First-principles data

At the r²SCAN ΔSCF on r²SCAN+rVV10 geometries level, a surface Ru atom (bonded to 9 Ru, and to N of the adsorbate; 0.1 Å above the adsorbate-free surface's top heavy atom; one of 2 alike) beside intact adsorbed SiMe2(NMe2)2 on bare Ru(0001) (coverage 0.99 per nm²) (remark: its lab check passed, but had no case like this) shows an E_B(Ru 3d5/2) (E_F = 0, calibrated to one experimental line) of 279.78 eV, an E_B(Ru 3d5/2) − E_B(substrate Ru 3d5/2) of -0.22 eV, an initial-state component of the Ru 3d5/2 binding energy shift with respect to the substrate line of -0.18 eV and a final-state (screening) contribution to the Ru 3d5/2 binding energy shift from the substrate line of -0.04 eV.